Calculated properties

r2SCAN+rVV10 predicts that a substitutional Bi impurity at the Mo site (site 2 of 3) in ordered W<sub>0.25</sub>Mo<sub>0.75</sub>S<sub>2</sub> (Pmm2, #25) (sublattice concentration 1/6) has a calculated gap between filled and empty levels of 0.000 eV. r2SCAN+rVV10 predicts that a substitutional Si impurity at the Ga site (next to 1 In, 2 S and 1 Se) in In<sub>2</sub>Ga<sub>4</sub>Se<sub>3</sub>S<sub>3</sub> (Cm, #8) (Si doping level: 25%) has a calculated gap between filled and empty levels of 0.000 eV. DFT-PBEsol gives a substitutional C impurity at the N site (site 3 of 5) in GaAl<sub>2</sub>B<sub>2</sub>N<sub>5</sub> (R3m, #160) (C doping level: 20%) a calculated gap between filled and empty levels of 0.000 eV. DFT-PBE gives a neutral vacancy on the N sublattice (site 5 of 8) in ordered Ge<sub>0.5</sub>Si<sub>2.5</sub>N<sub>4</sub> (Pm, #6) (28-atom simulation cell) a calculated gap between filled and empty levels of 0.000 eV. revTPSS gives Te substituting for Br in vacancy-ordered double perovskite K2PtBr6 (Fm-3m) (1 in 24) a calculated gap between filled and empty levels of 0.000 eV. DFT (LDA) predicts that a neutral Ga-on-As antisite (next to 4 In) in InGaAs2 (P3m1) (32-atom cell) has a calculated gap between filled and empty levels of 0.000 eV. DFT-PBE gives a substitutional As impurity at the S site in CuGaSTe (I2<sub>1</sub>2<sub>1</sub>2<sub>1</sub>, #24) (sublattice concentration 1/8) a calculated gap between filled and empty levels of 0.000 eV. MS2 predicts that a neutral Fe vacancy in FeTeSe (Pmn21) (24-atom cell) (remark: doubtful: the moment doesn't fit the electron count, so bands are partly filled on this k-mesh) has a calculated gap between filled and empty levels of 0.000 eV. GFN1-xTB (tight binding) gives Sb substituting for Pt in PtS (P42/mmc) (1 in 16) (remark: doubtful: it relaxed to a cell whose proportions differ from the given one's by over 8%) a calculated gap between filled and empty levels of 0.000 eV. optB88-vdW gives a neutral S vacancy in PdSeS (P21/c) (24-atom cell) a calculated gap between filled and empty levels of 0.000 eV. DFT-PBE predicts that a substitutional Cd impurity at the Bi site in rhombohedral BiFeO<sub>3</sub> (sublattice concentration 1/6) has a calculated gap between filled and empty levels of 0.000 eV. DFT-r2SCAN predicts that a neutral vacancy on the P sublattice (site 3 of 3) in α-Zn<sub>3</sub>P<sub>2</sub> (P4<sub>2</sub>/nmc, #137) (40-atom simulation cell) has a calculated gap between filled and empty levels of 0.000 eV. DFT (LDA) gives a substitutional Ta impurity at the Zr site in HfZrSnSe<sub>6</sub> (P3m1, #156) (sublattice concentration 1/4) a calculated gap between filled and empty levels of 0.000 eV. DFT-PBE predicts that α2-Ti<sub>3</sub>Al has a calculated gap between filled and empty levels of 0.000 eV. vdW-DF2 gives a substitutional Cl impurity at the S site (site 1 of 2) in ordered Ga<sub>0.5</sub>Al<sub>0.5</sub>Se<sub>0.75</sub>S<sub>0.25</sub> (P3m1, #156) (Cl doping level: 25%) a calculated gap between filled and empty levels of 0.000 eV. PBE+D3(BJ) predicts that Bi substituting for Mg in MgCdZnO3 (P3m1) (under -1% of biaxial strain in the (0001) plane, 1 in 4) has a calculated gap between filled and empty levels of 0.000 eV. DFT-HSE06 predicts that a neutral vacancy on the O sublattice (site 2 of 2) in Sr<sub>2</sub>CrO<sub>4</sub>Cl (Pbcm, #57) (32-atom simulation cell) has a calculated gap between filled and empty levels of 1.615 eV, a net spin moment of the cell of 6 μB and a largest spin moment on one atom of 1.988 μB. DFT-PBEsol predicts that SnSi<sub>5</sub>Ge<sub>6</sub> (P3m1, #156) has a calculated gap between filled and empty levels of 0.000 eV. DFT-r2SCAN predicts that a neutral Ge interstitial in SnGe3Te4 (Cm) (24-atom cell) has a calculated gap between filled and empty levels of 0.000 eV. PBE+D3 predicts that Ga substituting for Si in SnGe4Si (P3m1) (1 in 4) (remark: doubtful: the cell isn't fully relaxed) has a calculated gap between filled and empty levels of 0.000 eV. DFT-PBE gives shandite-type Co<sub>3</sub>Sn<sub>2</sub>S<sub>2</sub> a calculated gap between filled and empty levels of 0.000 eV. DFT (LDA) gives Sn<sub>2</sub>PtS<sub>4</sub>Se<sub>2</sub> (P3m1, #156) a calculated gap between filled and empty levels of 0.000 eV. DFT-PBEsol gives a neutral Co vacancy in layered LiCoO2 (R-3m) (28-atom cell) (remark: doubtful) a calculated gap between filled and empty levels of 0.214 eV. DFT-PBE predicts that neutral antisite Al on the In sublattice in InGaAlAs<sub>3</sub> (P3m1, #156) (24-atom simulation cell) has a calculated gap between filled and empty levels of 0.129 eV. DFT-PBEsol gives a neutral Sn-on-S antisite in PbSnSSe (R3m) (28-atom cell) a calculated gap between filled and empty levels of 0.000 eV. HSE06@PBE gives N substituting for O in alpha-quartz GeO2 (P3221) (16.7% N) a calculated gap between filled and empty levels of 2.796 eV, a net spin moment of the cell of 1 μB and a largest spin moment on one atom of 0.310 μB. PBE0@PBE predicts that a substitutional N impurity at the O site (3-fold site) in sodalite-type Ca<sub>4</sub>Al<sub>6</sub>O<sub>13</sub> (N doping level: 7.69%) has a calculated gap between filled and empty levels of 3.957 eV, a net spin moment of the cell of 1 μB and a largest spin moment on one atom of 0.282 μB. PBEsol+D3(BJ) gives Al<sub>3</sub>BiAsSb (P3m1, #156) a calculated gap between filled and empty levels of 0.000 eV. HSEsol predicts that a substitutional Cl impurity at the Se site in a sheet of MoSSe (Cl doping level: 14.3%) has a calculated gap between filled and empty levels of 0.000 eV, a net spin moment of the cell of 0.994 μB and a largest spin moment on one atom of 0.339 μB. DFT-PBEsol gives a neutral Hg-on-Cd antisite in CdHg3SeTe3 (Pmm2) (32-atom cell) a calculated gap between filled and empty levels of 0.000 eV. DFT (LDA) predicts that Sb substituting for Te (site 1 of 5) in Mo4S3Te5 (P3m1) (1 in 15) has a calculated gap between filled and empty levels of 0.000 eV. DFT (LDA) gives a substitutional In impurity at the Si site in Cu<sub>2</sub>HgSiSe<sub>4</sub> (I-4, #82) (sublattice concentration 1/4) a calculated gap between filled and empty levels of 0.000 eV.